Computed values

CdCoO2 (No. 160) by MACE-MPA-0 (machine-learned potential) (remark: not the ground state) -> lowest optical phonon at the zone centre (negative if imaginary) 60.49 cm⁻¹
ordered Ge0.25Si0.75 (No. 115) by GFN1-xTB (tight binding) -> volume 22.6 Å³ per atom
BrPSbTl (No. 160), +0.8% biaxial strain in the (0001) plane by PBEsol -> strain normal to the (0001) plane -1.079 %
CaO4PbV (No. 107) by PBEsol -> volume 12.5 Å³ per atom